Calculations on Al$_6$Re (space group Cmcm) ((001)-oriented single crystal, current direction [110], completely diffuse boundary scattering at the surfaces) with r²SCAN + a Boltzmann size-effect model (remark: not checked against measurements; its bulk resistivity comes from a calculation that missed its lab check) yield a thin-film resistivity at 295 K (5 nm thick) of 121 μΩ cm, a thin-film resistivity at 295 K (10 nm thick) of 91.9 μΩ cm and a thin-film resistivity at 295 K (20 nm thick) of 77.6 μΩ cm.